DFT results

| compound | space group | system | theory | result |
|---|---|---|---|---|
| RbInZr₂O₆ | I4̄2m, #121 | at 4 GPa | DFT-PBE | a-axis length 5.683 Å; c 8.290 Å; calculated density 5.939 g/cm³; mean nearest-neighbour (NN) spacing 2.185 Å |
| SrSbP | P4/nmm, #129 | +0.8% biaxial strain in the (001) plane | DFT-r2SCAN | a-axis length 4.481 Å; c 8.811 Å; calculated density 4.511 g/cm³; mean nearest-neighbour (NN) spacing 2.653 Å; shortest Sr–neighbor distance in the first coordination shell 3.035 Å; longest Sr–neighbour distance in the first coordination sphere 3.314 Å |